Calculated properties

rutile SnO2, Si incorporated on the Sn sublattice, lowest-energy configuration for each charge state by r²SCAN (remark: not checked against measurements) => lowest principal elastic dipole moment at charge 0 (positive sign: defect expands the lattice) -23.8 eV, intermediate eigenvalue of the elastic dipole tensor in charge state 0 (positive for lattice expansion) -17.4 eV, P1 in the 0 charge state (elastic dipole principal values ordered P1 ≥ P2 ≥ P3, positive for dilatation of the crystal) -15.8 eV
amorphous multicomponent oxide with In, Ga and Zn cations in a mole ratio of 4:2:3, O atom (bonded to 3 In and 1 Zn; 2.78 Å from the defect) at an O vacancy (charge 0; the missing O was bonded to 2 In and 1 Ga; nearest metals Ga at 1.6 Å, In at 1.8 Å, In at 1.9 Å, In at 3.1 Å and Ga at 3.3 Å) by r²SCAN (remark: such values missed their lab check; a learned potential made the glass) => oxygen-17 quadrupolar coupling C_Q -2.35 MHz, electric field gradient asymmetry parameter 0.75
amorphous gallium zinc oxide with an atomic Ga:Zn ratio of 1:5, Ga atom (neighbours O at 1.80, 1.82, 1.83 and 1.93 Å; nearest metal Zn at 3.00 Å; 4.48 Å from the defect) at an O vacancy (charge +1; the missing O was bonded to 5 Zn; nearest metals Zn at 2.2 Å, Zn at 2.2 Å, Zn at 2.3 Å, Zn at 2.4 Å and Zn at 2.7 Å) by LAK on r2SCAN geometries (remark: not checked against measurements; a learned potential made the glass; it may ionize in a larger cell; the isotropic part lacks core polarization; this form is never the stable one in HSE06) => ⁶⁹Ga isotropic hyperfine coupling constant 45.2 MHz, principal ⁶⁹Ga hyperfine coupling constant of smallest magnitude 42.0 MHz, intermediate-magnitude principal value of the ⁶⁹Ga hyperfine tensor 42.3 MHz, principal ⁶⁹Ga HFCC (largest in magnitude) 51.4 MHz
bare Cu(111) surface, reaction Ru(tmm)(CO)3 → Ru(tmm)(CO)2* + CO* (Ru(tmm)(CO)3 = tricarbonyl(trimethylenemethane)ruthenium) at a full inhibitor layer of benzenethiol (bound by PhSH → C6H5S* + ½ H2; 5.4 per nm²), 1.48 nm² slab cell, gas phase at 10 Pa by transition-state theory on rev-vdW-DF2//r2SCAN+rVV10 (remark: not checked against measurements; a surface atom is drawn up, over an unknown barrier; from a constrained structure, not a true saddle; with estimated vibrations) => Arrhenius activation energy of the surface reaction starting from the adsorbed state at 250 °C 2.84 eV, lg(k/s⁻¹) for the reaction starting from the adsorbed state, 250 °C -14.3, log10 of the reactive sticking coefficient at 250 °C -29.4